Computed values

Sb-doped Si (Fd-3m, 9.2×10²⁰ cm⁻³, 1.85 at.% substitutional Sb) (regularly spaced neutral dopants, constrained to the pristine r2SCAN cell, no SO coupling) was studied in TASK on r²SCAN geometries (remark: the same calculation in HSE06 missed its lab check), where its calculated doping-induced change in the separation of the host-like conduction and valence band edges equals -0.033 eV. the reaction AlHBr* → AlBr* + H* on Al-terminated Al3Ta(110) was studied in rev-vdW-DF2, where its TS Al···H distance (bond cleavage) equals 2.34 Å, its modulus of the imaginary harmonic frequency of the transition structure on a rigid slab equals 43 cm⁻¹, its net charge on the adsorbate at the saddle point (Bader partitioning) equals -0.72 e and its ΔE_ZPE‡ for the forward reaction equals -0.06 eV. Within PBEsol on rescaled r²SCAN geometries, the F-S pair (F on Cu's site and S on Cu's site) in cubic Cu (copper) (Fm-3m, cubic) (supercell size: 108 sites) (remark: not checked against measurements; the two sharing one site, which wasn't tried, may be lower; only an order of magnitude, with no vibrational entropy) is found to have a base-10 logarithm of the mass-action constant for pair formation at 100 °C (dilute solution, concentrations per host atom) of 5.7 and a base-10 logarithm of the mass-action constant for pair formation at 400 °C (dilute solution, concentrations per host atom) of 3.2. the electron-induced dipolar dissociation of gaseous VH4 into H⁻ and rearranged VH3⁺ was studied in CCSD(T)//ωB97X-D3(BJ) (remark: not checked against measurements), where its 0 K thermochemical threshold energy equals 7.99 eV. Within ωB97M-V//PBE0-D3(BJ), the gas-phase reaction SiCl4 + H2O → SiCl3(OH) + HCl is found to have a reaction enthalpy ΔHr at T = 298 K of -20.3 kJ mol⁻¹, a Gibbs free energy of reaction at 298 K and 1 bar of -26 kJ mol⁻¹, a Gibbs free energy of reaction at 500 K and 1 bar of -30 kJ mol⁻¹ and a Gibbs free energy of reaction at 700 K and 1 bar of -34 kJ mol⁻¹. The removal of one surface atom as Al(g) on I/Al(110) with 4.4 I atoms nm⁻² adsorbed on the originally clean surface (0.90 nm² surface cell) was studied in RPBE//r²SCAN+rVV10 (remark: not checked against measurements; an upper bound), where its lowest removal energy found among the sites, with any ligands supplied by the surface equals 3.35 eV. The initial uptake of tricarbonyl(trimethylenemethane)ruthenium after the inhibitor thiophene (100 Pa; a full layer wherever it stays) on bare (100) face of TiN vs. amorphous SiO2 with 4.1 OH per nm² (precursor supplied at 10 Pa) was studied in transition-state theory on rev-vdW-DF2//r²SCAN+rVV10 (no better than guessing on published processes) (remark: this method missed its lab check on sticking probabilities; first steps on ideal surfaces, not a film's selectivity; one patch of a glass that a learned potential made; the limits are for a further step that takes 1 s or no time; the reference surface relaxed to a lower form; the slab has a lower form; this approach missed its lab check on selectivity), where its lower limit of log10 of the uptake rate on TiN(100) over that on SiO2 at 150 °C equals 2.6, its lower limit of log10 of the uptake rate on TiN(100) over that on SiO2 at 250 °C equals -0.4, its lower limit of log10 of the uptake rate on TiN(100) over that on SiO2 at 350 °C equals -2.2, its upper limit of the base-10 logarithm of the uptake rate on TiN(100) relative to SiO2 at 150 °C equals 7.3, its upper limit of the base-10 logarithm of the uptake rate on TiN(100) relative to SiO2 at 250 °C equals 7.9 and its upper limit of the base-10 logarithm of the uptake rate on TiN(100) relative to SiO2 at 350 °C equals 8.5. An Y dopant on an Al site in zinc blende aluminum phosphide (neutral charge state, defect density 1×10²⁰ cm⁻³) was studied in PBEsol (partly with r²SCAN force constants) + T-matrix and Boltzmann transport (remark: the same calculation in r2SCAN missed its lab check; from a small supercell, whose images affect the defect strongly), where its mean phonon-defect scattering rate τ⁻¹ at 1 THz from the mass perturbation VM alone equals 0.26 ns⁻¹, its mean phonon-defect scattering rate τ⁻¹ at 1.5 THz from the mass perturbation VM alone equals 2.0 ns⁻¹, its mean phonon-defect scattering rate τ⁻¹ at 2 THz from the mass perturbation VM alone equals 12 ns⁻¹, its mean phonon-defect scattering rate τ⁻¹ at 3 THz from the mass perturbation VM alone equals 120 ns⁻¹, its mean phonon-defect scattering rate τ⁻¹ at 4 THz from the mass perturbation VM alone equals 47 ns⁻¹ and its mean phonon-defect scattering rate τ⁻¹ at 6 THz from the mass perturbation VM alone equals 33 ns⁻¹. Within r²SCAN+rVV10, the etch step *SnF + HCl(g) → *SnF-Cl + H (on 1 F) (HCl splitting its H-Cl bond) on surface-fluorinated rutile SnO2(110) with F coverages of 4.7 nm⁻² (terminal) and 4.7 nm⁻² (bridging) (1.29 nm² surface cell) (remark: not checked against measurements; other bonds change too; sensitive to the slab's thickness; the product isn't quite the equation's) is found to have a reaction energy referenced to the separated reactants of 0.26 eV. a parallel bilayer of MoS2 in AbA BcB stacking (at +4% biaxial strain, sites lettered from the bottom, anions in capitals) was studied in LDA (remark: not checked against measurements), where its interlayer separation measured between the facing planes of atoms equals 2.815 Å, its out-of-plane potential difference (top minus bottom, in vacuum) equals -101.5 mV, its interlayer shear mode of rigid layers equals 26.9 cm⁻¹, its interlayer breathing frequency ωLB in the rigid-layer model equals 40.6 cm⁻¹, its energy splitting of the two highest occupied bands at K equals 112 meV and its electrostatic potential offset Δφ of the upper layer relative to the lower (averaged over atomic positions) equals -100.3 mV. Within HSE06 on r²SCAN geometries, an In atom (bonded to 5 O; 3.55 Å from the defect) at interstitial H (charge -1; as H on metal; nearest metals In at 1.7 Å, Ga at 2.9 Å, In at 3.0 Å, In at 3.4 Å and In at 3.4 Å) in a-In–Ga–Zn–O with cation ratio In:Ga:Zn = 3:1:2 (remark: such values missed their lab check, which had only other elements; a learned potential made the glass; usually not the lowest form at this charge) is found to have a C_Q (e²qQ/h) of ¹¹⁵In of 136 MHz. A C atom (in C2H6ClSi; bonded to 3 H and Si; one of 2 alike) of reacted SiMe2Cl2 (split into C2H6ClSi (on Ni and Si) and Cl (on Si)) on clean (010) face of orthorhombic NiSi (Pnma, shortest axis b) (surface coverage 0.89 nm⁻²) was studied in RPBE ΔSCF on r²SCAN+rVV10 geometries (remark: not checked against measurements; the thin slab distorts; the surface is metastable, as it has a lower form; other products may be lower), where its core-level C 1s binding-energy shift (relative to C bonded to 3 H and Si in gaseous SiMe2Cl2, after adding the adsorbate-free surface's work function) equals -1.77 eV. Within CCSD(T)//ωB97X-D3(BJ), the gas-phase DEA channel HfCl4(NH3) + e⁻ → HfCl4⁻ + NH3 (remark: not checked against measurements) is found to have a 0 K thermochemical threshold energy of -0.16 eV. Bi on Si's site in diamond cubic Si (Fd-3m) (in its lowest form at each charge) was studied in HSE, where its hydrostatic strain-induced shift in formation energy for charge state q = 0 at ΔV/V = -1.5% equals 123 meV and its hydrostatic strain-induced shift in formation energy for charge state q = 0 at ΔV/V = +1.5% equals -120 meV. Within HSE, a W dopant on a Cd site in wurtzite cadmium selenide (P63mc, hexagonal) (remark: a further charge may be stable) is found to have a most positive thermodynamically stable charge state of 2 e and a lowest stable defect charge state of 0.00 e. an added W atom in a-W39Si23N38 (largest interstitial voids as initial sites, relaxed, arithmetic mean over sites) was studied in r²SCAN (remark: not checked against measurements; a learned potential made the glass; the glass settled further at some sites), where its E_sol vs. bulk W equals 0.49 eV. the reaction cyclo[C(CH)CCHCHCH]* → cyclo[CCCHCHCH]* + CH* on Al/Sc-terminated Al3Sc(111) was studied in optB88-vdW//rev-vdW-DF2 (remark: the same calculation in rev-vdW-DF2 missed its lab check), where its activation energy (Ea) relative to the adsorbed reactant state equals 1.10 eV. A Ta dopant on a Si site in β-silicon nitride (spin state with total moment 0 μB for defect charge +1 and 1 μB for defect charge 0) was studied in r²SCAN (remark: such energies were too low in their lab check), where its photon energy of vertical emission on electron capture at charge +1, if radiative equals 1.76 eV, its optical ionization energy (vertical) for electron detrapping from charge 0 equals 3.22 eV, its classical (Franck-Condon) emission energy for radiative hole capture at charge 0 equals 1.76 eV and its vertical hole photoionization energy of the defect in charge state +1 equals 3.23 eV. An In atom (bonded to 3 As at 2.67 to 2.72 Å and 1 In at 3.08 Å; 2.2 Å from the defect's centre; 6.1 Å into the In0.5Ga0.5As from the interface) at an As vacancy (charge +1; 4.8 Å into the In0.5Ga0.5As from the interface) in a stack of Al2O3 film on a cation-terminated (001) In0.5Ga0.5As substrate was studied in HSE (remark: one small model of the interface; the alloy is an ordered stand-in), where its indium partial atomic charge (IAO scheme, ground state) equals 0.14 e. The reaction C3H9OSi* + H2O → C3H10OSi + OH* at a full inhibitor layer of (dimethylamino)trimethylsilane (bound by SiMe3(NMe2) + H* → SiC3H9* + C2H7N; 2.7 per nm²) on OH-terminated a-MoO3 (4.1 OH/nm²) as a model for molybdenum native oxide (1.46 nm² supercell) was studied in HSE06-D3(BJ)//r²SCAN+rVV10 (remark: r2SCAN+rVV10 missed its lab check on layers' densities and losses; one patch of a glass that a learned potential made), where its reaction energy to the adsorbed products, relative to the separated reactants equals -0.35 eV, its reaction energy between isolated reactants and isolated products equals 0.49 eV and its ΔE_des (gaseous product) equals 0.84 eV. Within LAK on r²SCAN geometries, a Zn atom (bonded to 4 O; 2.62 Å from the defect) at interstitial H (charge -1; as a hydroxyl; nearest metals Ga at 2.4 Å, Zn at 2.6 Å, In at 2.8 Å, Ga at 3.1 Å and Zn at 3.3 Å) in amorphous InGaZnO4 (remark: such values missed their lab check; a learned potential made the glass; metals trap two of the electrons, and in HSE06 such forms are almost never as stable as charge +1; includes a lasting rearrangement of the glass) is found to have a ⁶⁷Zn quadrupolar coupling constant C_Q of 11.3 MHz. Within transition-state theory on rev-vdW-DF2//r²SCAN+rVV10, (ethylcyclopentadienyl)(pyrrolyl)ruthenium adsorbed on a full inhibitor layer of acetic acid (bound by AcOH + OH* → C2H3O2* + H2O; 0.7 per nm²) on methylated a-SiO2 (SiOCH model) with 2.8 Si-CH3 and 1.4 OH per nm² (1.45 nm² supercell) (remark: not checked against measurements; one patch of a glass that a learned potential made; the slab may have a lower form; with estimated vibrations) is found to have a log10 of the molecular desorption rate constant in s⁻¹ at 150 °C of 12.2. Within r²SCAN + a Boltzmann size-effect model, tetragonal Ta2Si (ditantalum silicide) (I4/mcm, tetragonal) (single-crystalline, (001) top surface, I ∥ [100], specularity parameter p = 0 at all surfaces) (remark: not checked against measurements; its bulk resistivity comes from a calculation that missed its lab check) is found to have an electrical resistivity as a 5 nm thin film at 295 K of 64.5 μΩ·cm, an electrical resistivity as a 10 nm thin film at 295 K of 53.3 μΩ·cm and an electrical resistivity as a 20 nm thin film at 295 K of 47.8 μΩ·cm. single Sb atom on freestanding 1H-phase MoSe2 monolayer with both Se atoms removed from each of two neighbouring columns was studied in HSE06+rVV10 on r²SCAN+rVV10 geometries (remark: the same calculation in r2SCAN+rVV10 missed its lab check), where its binding energy at the global-minimum site with respect to the free atom, positive if bound equals 3.78 eV, its ETS − E_free atom for penetration through the sheet equals -2.89 eV, its energy of the lowest-energy site referenced to the adatom on the pristine sheet equals -3.44 eV and its saddle-point energy for permeation through the sheet, relative to an adatom on the pristine sheet equals -2.54 eV.